Computed values

According to PBEsol, Ti2SiGe3 in C222 (-2% biaxial strain in the (001) plane) (remark: doubtful: the average over energy may be far from the value at the Fermi level itself, and can even change the other way) has a density of states within about 0.4 eV of the Fermi level of 0.361 states/eV per atom.

According to r2SCAN, RuCo2NiSi8 in Cm, No. 8 (+2.25% shear strain between [001] and [010]) has a density of states within about 0.4 eV of the Fermi level of 0.324 states/eV per atom and a shear stress of 1.503 GPa.

According to r2SCAN, B2NAs in Pm, No. 6 has a density of states within about 0.4 eV of the Fermi level of 0.113 states/eV per atom.

According to rev-vdW-DF2, Pd2Se3S in Pc (remark: doubtful) has a density of states within about 0.4 eV of the Fermi level of 0.255 states/eV per atom.

At the PBE level, Co4Hf4Ge7 in I4/mmm, No. 139 (-1% biaxial strain in the (001) plane) (remark: doubtful: the average over energy may be far from the value at the Fermi level itself, and can even change the other way) shows a density of states within about 0.4 eV of the Fermi level of 0.556 states/eV per atom.

At the BLYP level, MnFe2Ni3 in C2/m (-1% biaxial strain in the (100) plane) shows a density of states within about 0.4 eV of the Fermi level of 0.987 states/eV per atom, a spin polarisation near the Fermi level of 4.42 % and a largest spin moment on one atom of 2.693 μB.

At the r2SCAN level, WTi2NbS8 in P-6m2, No. 187 (remark: doubtful: the average over energy may be far from the value at the Fermi level itself, and can even change the other way) shows a density of states within about 0.4 eV of the Fermi level of 0.349 states/eV per atom.

According to PBE, Nb8Al2C3N3 in P-3m1 (+2.25% uniaxial strain along [0001], other dimensions held) has a density of states within about 0.4 eV of the Fermi level of 0.416 states/eV per atom, an energy relative to the unstrained cell of 6.769 meV/atom and a uniaxial stress, positive in tension of 7.475 GPa.

According to r2SCAN, FeIn2S4 in Fd-3m, No. 227 (spins ferromagnetic) has a density of states within about 0.4 eV of the Fermi level of 0.313 states/eV per atom, a spin polarisation near the Fermi level of -99.90 % and a largest spin moment on one atom of 3.368 μB.

At the LDA level, Hf3V2Se10 in P-3m1, No. 164 shows a density of states within about 0.4 eV of the Fermi level of 0.454 states/eV per atom, a spin polarisation near the Fermi level of 46.59 % and a largest spin moment on one atom of 1.127 μB.

At the LDA level, CoNiSi4 in R-3m, No. 166 (-0.8% biaxial strain in the (0001) plane) shows a density of states within about 0.4 eV of the Fermi level of 0.198 states/eV per atom.

At the PBE level, MnFe2Ge in R-3m, No. 166 (+1.5% biaxial strain in the (0001) plane) (remark: doubtful) shows a density of states within about 0.4 eV of the Fermi level of 0.805 states/eV per atom, a largest spin moment on one atom of 2.567 μB, an energy relative to the unstrained cell of 7.169 meV/atom and a mean in-plane stress, positive in tension of 6.418 GPa.

According to PBE+D3(BJ), TaWSn2S8 in Pmm2, No. 25 has a density of states within about 0.4 eV of the Fermi level of 0.365 states/eV per atom.

According to LDA, ZrCo6Ge6 in P6/mmm, No. 191 (+3% biaxial strain in the (0001) plane) has a density of states within about 0.4 eV of the Fermi level of 0.825 states/eV per atom.

According to LAK, TiV2NbO8 in Cmm2, No. 35 has a density of states within about 0.4 eV of the Fermi level of 0.221 states/eV per atom, a spin polarisation near the Fermi level of 99.82 % and a largest spin moment on one atom of 1.518 μB.

At the LAK level, Nb5As6 in P63/mcm, No. 193 shows a density of states within about 0.4 eV of the Fermi level of 0.529 states/eV per atom.

According to r2SCAN, Ta3W2Cr3N4 in P4mm, No. 99 has a density of states within about 0.4 eV of the Fermi level of 0.333 states/eV per atom.

At the r2SCAN+rVV10 level, WRe3O12 in Pmm2, No. 25 (remark: doubtful) shows a density of states within about 0.4 eV of the Fermi level of 0.302 states/eV per atom.

At the rev-vdW-DF2 level, HfTi2Ta3N6 in Pmm2, No. 25 shows a density of states within about 0.4 eV of the Fermi level of 0.422 states/eV per atom.

At the PBE level, TaNbC in P3m1, No. 156 (+1.5% uniaxial strain along [0001]) shows a density of states within about 0.4 eV of the Fermi level of 0.365 states/eV per atom, an energy relative to the unstrained cell of 3.783 meV/atom and a uniaxial stress, positive in tension of 5.822 GPa.

At the LDA level, Li3Ag3F5Br in P3m1, No. 156 shows a density of states within about 0.4 eV of the Fermi level of 0.091 states/eV per atom.

At the PBE level, HfPtPd2Ge2 in P2/m, No. 10 shows a density of states within about 0.4 eV of the Fermi level of 0.560 states/eV per atom.

According to MS2, V6PN2 in P-31m (P-31m order with 67% unlike pairs) has a density of states within about 0.4 eV of the Fermi level of 0.616 states/eV per atom.

According to PBEsol, Ru2Ni3Zn in P4/mmm (on the lattice of Fe2Ni3Zn) (remark: doubtful) has a density of states within about 0.4 eV of the Fermi level of 1.011 states/eV per atom.